Calculated properties

rev-vdW-DF2 run on the reaction CuCl* + Al* → AlCl* + Cu* on Al/Cu-terminated η2-CuAl(001) (axes b < c < a) (remark: this method puts whole depositions too far uphill) finished: reaction energy with each species adsorbed separately = 0.32 eV
ωB97M-V/SMD//B3LYP-D4 run on second intermediate in the aqueous cleavage of the Ge-Ge bond of Ge(OGeH3)3-GeH3 (a cluster model of germanium under its native oxide) by F⁻, 3 further explicit waters, etchant at 1 mol/L, associative path; at this point: with the bond broken and a new group on the center finished: charge of the central Ge in Knizia's intrinsic atomic orbital scheme = 1.79 e, IAO atomic charge on the departing Ge atom = -0.39 e, Ge–F Wiberg index for the newly created bond = 0.60
HSE06-D3(BJ)//r2SCAN+rVV10 run on NH2/NH-terminated β-Si3N4(0001) (6.0 and 6.0 nm⁻², respectively), reaction N-InMe(NH2)* + NH3 → N-In(NH2)2* + CH4 (co-reactant's ligand exchange; following N-H* + InMe3 → N-InMe2* + CH4 and then N-InMe2* + NH3 → N-InMe(NH2)* + CH4; the grafted In is bonded to one N and two NH2 of the surface), computational cell spanning 1.50 nm^2 (remark: not checked against measurements) finished: energy of adsorption of the unreacted species (exothermic taken as negative) = -0.40 eV, energy of the separated products relative to the separated reactants = -0.40 eV, ΔE (separated reactants → adsorbed products, before desorption) = -0.59 eV, energy cost of releasing the product molecule from the surface into the gas phase = 0.19 eV
PBEsol on HSE06 geometries run on tetragonal hafnium orthosilicate (I41/amd), complex formed by a La-for-Hf substitution and a F-for-O substitution (La_Hf–F_O), charge -1, spin 1/2, about Cs symmetry, nucleus: Hf with 7 O at 2.07 to 2.22 Å and 1 F at 2.37 Å, 3.31 Å from the atom with the most spin (remark: this charge is never the stable one) finished: atomic spin population (Voronoi partitioning) = 0.019 electrons
rev-vdW-DF2//r2SCAN+rVV10 run on otherwise clean (110)-oriented AlAs surface, reaction C(CH3)3* → H* + CH2C(CH3)2(g) (β-hydride elimination; the group's β H atom goes to the Al atom that bore the alkyl) at two bonded surface atoms (Al-C(CH3)3 and bare As), 1.36 nm² simulation cell (remark: not checked against measurements; a lower path may exist; the saddle covers only part of the step) finished: forward activation energy = 1.09 eV, E_b,rev referenced to the adsorbed products = 0.34 eV
DFT (LDA) run on NaCl-type Zn0.67Mg0.33O with Ga on 8.33% of cation sites, compensated by 4.17% cation-site vacancies, unstressed, disorder represented by a single Zn26Mg16Ga4O48 quasirandom cell (remark: the same calculation in r2SCAN+rVV10 missed its lab check) finished: energy relative to the wurtzite phase = -8.1 meV per formula unit
RPBE//rev-vdW-DF2 run on Ni(tmeda)Cl2 adsorbed on Ni/Si-terminated NiSi(111) precovered with 2.6 N(CH3)2 per nm², 1.54 nm² cell, tmeda: tetramethylethylenediamine (remark: the same calculation in rev-vdW-DF2 missed its lab check on clean surfaces; an adsorbed state may be short-lived; may be bound too weakly, as this method favours another spin) finished: ΔE_ads (negative for stable adsorption) = 0.91 eV
DFT-r2SCAN run on a-In–Ga–Zn–O with cation ratio In:Ga:Zn = 2:1:3, O atom (bonded to 2 In and 1 Zn at 1.98 to 2.12 Å), undefected host, quenched structure no. 3 (remark: such values missed their lab check; a learned potential made the glass) finished: C_Q(¹⁷O) = 4.93 MHz, quadrupolar asymmetry = 0.45
RPBE//rev-vdW-DF2 run on the reaction AlH(CH3)2* → AlH(CH3)* + CH3* on Al-terminated RuAl(100) precovered with 2.5 Me-amd per nm², 1.61 nm² cell, Me-amd: N,N'-dimethylacetamidinate (remark: the clean surface's cell may differ in width) finished: change in transition-state energy from the clean surface, with both energies relative to the gas = 1.32 eV
RPBE on rescaled r2SCAN geometries run on hexagonal titanium (P63/mmc), Cl trapped at a vacancy, relative to the vacancy-free host, Cl adjacent to 5 Ti, HCl as Cl source and H2 as by-product (remark: not checked against measurements) finished: solution energy without ZPE correction = 1.83 eV, solution energy with zero-point vibrational energy (ZPVE) evaluated at the r2SCAN level = 1.83 eV
DFT-r2SCAN run on amorphous InGaZnO4, Zn atom (with a share of the trapped electrons; neighbours O at 1.97 and 2.03 Å; nearest metal Zn at 2.47 Å; 1.23 Å from the defect) at an O vacancy with one H 2.7 Å away (charge -1; as H on metal; the missing O was bonded to 1 In and 2 Zn; the metals nearest to the vacant site are Zn at 1.2 Å, Zn at 1.8 Å, In at 2.3 Å, Ga at 2.9 Å and Ga at 2.9 Å) (remark: a learned potential made the glass; metals trap two of the electrons, and in HSE06 such forms are almost never as stable as charge +1) finished: defect-induced increase in the s-electron population of the atom's sphere = 0.18
HSE06 (partly with r2SCAN force constants) + T-matrix and Boltzmann transport run on alpha-Al2O3 (R-3c), interstitial N, charge +3, no free-carrier scattering, 1e20 defects/cm³, 300 K, relaxation-time approximation (remark: the same calculation in r2SCAN missed its lab check on dopants that give free carriers; the defect's scattering is probably a little low) finished: frequency below which phonons carry 50% of the heat = 3.8 THz, MFP below which phonons contribute 50% of the lattice thermal conductivity = 68 nm